First-principles data

- hydroxylated α-cristobalite SiO₂(101) with 4.9 single silanols per nm², reaction O-SiH2(NEt2)* + O → O-SiH(NEt2)* + OH (hydrogen abstraction by a radical; following O-H* + SiH2(NEt2)2 → O-SiH2(NEt2)* + HNEt2; the grafted Si is bonded to one O of the surface), in-plane supercell area 1.63 nm²: ωB97M-V//r2SCAN+rVV10 with a CCSD(T) cluster correction (remark: not checked against measurements; the path was followed in a higher electronic state) desorption energy of the gaseous product 6.20 eV
- amorphous Ga-Zn oxide (Ga:Zn = 1:1), O atom (bonded to 3 Ga; 3.41 Å from the defect) at interstitial H (charge +1; as a hydroxyl; nearest metals Zn at 2.3 Å, Zn at 2.4 Å, Zn at 2.5 Å, Zn at 2.8 Å and Zn at 3.2 Å): r²SCAN (remark: not checked against measurements; a learned potential made the glass; without the cell's charged background, about 0.2 eV higher per unit of positive charge; with the core hole its sign may differ) initial-state O 1s binding-energy shift (relative to its element's mean in the defect-free film) 0.30 eV, initial-state O 1s binding-energy shift (relative to the same atom without the defect) 0.03 eV
- the reaction Mo(NH)F6* → MoF6* + NH* on Mo/N-terminated β-Mo2N(001): r2SCAN+rVV10//rev-vdW-DF2 (remark: this method puts whole depositions too far uphill; may include the slab's own magnetism) reaction energy (each species adsorbed separately) -1.22 eV
- the gas-phase reaction HfEt4 → HfHEt3 + C2H4: transition-state theory on ωB97M-V//PBE0-D3(BJ) (remark: not checked against measurements; the saddle lies below the separated products) log10 of the high-pressure rate constant in s⁻¹ (200 °C) -0.5, log10 of the high-pressure rate constant in s⁻¹ (300 °C) 1.7, log10 of the high-pressure rate constant in s⁻¹ (400 °C) 3.3
- N_O defect in a-In-Ga-Zn-O with a cation ratio of In:Ga:Zn = 2:1:1, at an O site with original bond lengths of 1.86 and 1.90 Å (Ga–O) and 2.05 Å (In–O): HSE (remark: a learned potential made the glass; not checked against measurements, and a related check on crystals missed; a single hole may be bound too weakly; one site in one model) transition level below conduction band (+1/0) 1.14 eV, transition level below conduction band (0/-1) 0.24 eV, transition level above valence band (+1/0) 1.33 eV, transition level above valence band (0/-1) 2.22 eV
- aminated m-HfO₂(001) (3.8 μ-NH₂ and 3.8 μ-OH per nm²), aniline adsorbed, in-plane cell area 1.06 nm²: transition-state theory on optB88-vdW//r2SCAN+rVV10 (remark: not checked against measurements; the slab has a lower form) Arrhenius activation energy of molecular desorption (250 °C) 0.86 eV, log10 of the rate constant of molecular desorption in s⁻¹ (150 °C) 7.5, log10 of the rate constant of molecular desorption in s⁻¹ (250 °C) 9.5, log10 of the rate constant of molecular desorption in s⁻¹ (350 °C) 10.8, log10 of the rate constant of molecular desorption in s⁻¹ (450 °C) 11.7
- otherwise Cl-terminated Si(001)-(2×1) with rebonded SB steps, reaction H* + H* → H2(g) (recombinative desorption) at two neighbouring rebonded atoms at a step's foot (Ge-H and Ge-H), in-plane supercell area 4.73 nm²: r2SCAN+rVV10 zero-point correction to the activation barrier -0.08 eV
- H interstitial in amorphous In-Ga-Zn-O (In:Ga:Zn = 1:3:6), charge -1, H coordinated by 2 Zn (1.63 Å, 1.72 Å), nearest-neighbour O of H at 2.50 Å: r²SCAN (remark: a learned potential made the glass; this method's wavenumbers just missed their lab check) highest harmonic wavenumber of H 1616 cm-1, Bader charge of H -0.43 e